1. NH<sub>2</sub>/NH-terminated β-Si<sub>3</sub>N<sub>4</sub>(0001) (6.0 NH<sub>2</sub> nm⁻², 6.0 NH nm⁻²), band of the Si-N stretch of NH2 bonded to Hf and Si (one mode per cell) at the reacting site after the step N-Hf(NH2)(NMe2)2* + NH3 → N-Hf(NH2)2(NMe2)* + HNMe2 (earlier: Hf(NMe2)4 binds at N-H and loses NMe2 as HNMe2, then NH3 replaces the grafted group's NMe2 with NH2, releasing HNMe2), 1.5 nm² per periodic cell: PBEsol (remark: such values missed their lab check in r2SCAN+rVV10; another conformer than in r2SCAN+rVV10; the product may have lower forms) band position (harmonic approximation) 775 cm-1
2. α-cristobalite SiO<sub>2</sub>(101) surface with 4.9 single silanol groups per nm², band of the umbrella of CH3 bonded to Si (3 modes per cell) at the reacting site before the step O-SiMe3* + AlMe3 → O-AlMe2* + SiMe4 (earlier: SiMe3(NMe2) binds at O-H and loses NMe2 as HNMe2), 1.6 nm² per periodic cell: r2SCAN+rVV10 (remark: such values missed their lab check in r2SCAN+rVV10) intensity-weighted centroid of the harmonic frequencies 1272 cm-1, harmonic band position after H → D exchange 1013 cm-1
3. diamond cubic Si (Fd-3m), B on Si's site next to interstitial Cr, charge 0, C3v symmetry, local vibrational mode: the only one found about its light atoms: HSE06 at r2SCAN's lattice (remark: further local modes may be missing) harmonic vibrational frequency (64-site supercell, single k-point) 700 cm-1